Simulation summary

Calculations on a thin (010)-oriented layer of Zr2O (zirconium oxide) (around 8 angstroms thick, outermost zirconium swapped out for titanium) with hybrid DFT (HSE06) yield a workfunction of 3.37 eV.
With vdW-DF3-opt2, we obtain for the (11-20) surface of HfN (P63/mmc) (7.9 Å film) a calculated E_gap of 0.00 eV. As measured, bulk HfN (Fm-3m) has a band gap of 0 eV (a metal, no gap).
Calculations on Cl substituting for O (site 4 of 6) in TaNbO5 (P2/m) (1 in 20) with DFT (PBEsol) yield a total spin magnetic moment of the cell of 1 μB and a maximum local spin moment of 0.216 μB.
Calculations on the (100) surface of Ba2ScO4 (I4/mmm) (4.1 Å film) with HSE03 (remark: doubtful: it includes the strain energy of another functional's geometry) yield a specific surface energy of 0.66 J/m^2.